DFT results

According to r²SCAN+rVV10//rev-vdW-DF2, the reaction Ir(EtCp)* + H* → Ir* + EtCpH* on Ir(111) (EtCpH: 1-ethylcyclopentadiene) (remark: this method puts whole depositions too far uphill) has a reaction energy for separately adsorbed reactants and products of 1.17 eV.
At the rev-vdW-DF2 level, the reaction CH3NCH2O* + O* → CH3NCHO* + OH* on Cu(111) (remark: not checked against measurements) shows a reaction energy for separately adsorbed reactants and products of -1.30 eV.
According to r²SCAN+rVV10//rev-vdW-DF2, Ni(CO)2* dissociation into Ni(CO)* and CO* on the Al/Ni-terminated NiAl(110) surface (remark: this method puts whole depositions too far uphill) has a reaction energy for separately adsorbed reactants and products of 0.39 eV.
At the RPBE//r²SCAN+rVV10 level, the reaction HCOOH → CHO2* + H* (by C-H scission) on clean W(110) surface (1.13 nm² periodic slab model) (remark: not checked against measurements) shows an adsorbed-product state energy with respect to the isolated reactants of -1.23 eV.
According to optB88-vdW//r²SCAN+rVV10, the reaction [C8H11O2Si]* + Ru(tmm)(CO)3 → [C8H11O2Si]Ru(tmm)(CO)2* + CO (Ru(tmm)(CO)3 = tricarbonyl(trimethylenemethane)ruthenium) at a full inhibitor layer of trimethoxy(phenyl)silane (bound by SiPh(OMe)3 + H* → SiC8H11O2* + CH4O; 2.1 per nm²), less one molecule per cell, on OH-terminated amorphous SiO2 (4.1 OH nm⁻²) (1.45 nm² periodic slab model) (remark: not checked against measurements; one patch of a glass that a learned potential made; the reference layer relaxed to a lower form; the separated products may be too high; the slab has a lower form) has a reaction energy from the separated reactants to the separated products of 1.11 eV.
According to rev-vdW-DF2//r²SCAN+rVV10, the reaction N-H* + Hf(NMe2)4 → N-Hf(NMe2)3* + HNMe2 (Hf(NMe2)4 = tetrakis(dimethylamido)hafnium) at a full inhibitor layer of trichloro(propyl)silane (bound by Si(nPr)Cl3 + H* → SiC3H7Cl2* + HCl; 2.6 per nm²) on amorphous Si3N4 with 4.3 NH2 and 4.3 NH per nm² (1.16 nm² cell) (remark: not checked against measurements; its edge-sharing tetrahedra may be unusually reactive; one patch of a glass that a learned potential made; the separated products may be too high; the slab has a lower form) has a reaction energy from the separated reactants to the separated products of 0.30 eV.
According to rev-vdW-DF2, the splitting of adsorbed Al(N(CH3)2)2F into surface-bound Al(N(CH3)2)2 and one fluorine adatom on the aluminum-terminated (110) face of Al3Ti (remark: this method puts whole depositions too far uphill) has a reaction energy for separately adsorbed reactants and products of 0.47 eV.
According to rev-vdW-DF2, the reaction Co(cyclo[CCHCHCHCH])(CO)2* → Co(CO)2* + cyclo[CCHCHCHCH]* on Co(0001) (remark: this method puts whole depositions too far uphill) has a reaction energy for separately adsorbed reactants and products of 0.64 eV.
At the HSE06-D3(BJ)//r²SCAN+rVV10 level, the reaction Si2H5* + H* → SiH2* + SiH4(g) (elimination from an adsorbed fragment; the group's SiH3 leaves with the other site's H) at two neighbouring rebonded atoms at a step's foot (Si-Si2H5 and Si-H) on otherwise H-saturated Si(001)(2×1) containing rebonded SB steps (4.73 nm² simulation cell) (remark: not checked against measurements) shows a reaction energy with products at infinite separation of 1.38 eV, a reaction energy ΔE before by-product desorption, products adsorbed of 1.05 eV and a product desorption energy of 0.33 eV.
According to rev-vdW-DF2, the reaction H2O* + O* → 2 OH* on Ru(0001) precovered with 9.8 CO per nm² (1.02 nm² cell) (remark: not checked against measurements) has a reaction energy for separately adsorbed reactants and products of 0.13 eV.
According to RPBE//rev-vdW-DF2, breakdown of CCCHCHCC already adsorbed on molybdenum (321) into CHCHCC* and C2* (remark: not checked against measurements) has a reaction energy for separately adsorbed reactants and products of -0.28 eV.
At the r²SCAN+rVV10//rev-vdW-DF2 level, the reaction hfac* → CF2C(O)CHC(CF3)O* + F* on Al-terminated θ-CuAl2(001) (hfac: hexafluoroacetylacetonate) (remark: not checked against measurements; the surface itself rearranges) shows a reaction energy for separately adsorbed reactants and products of -1.78 eV.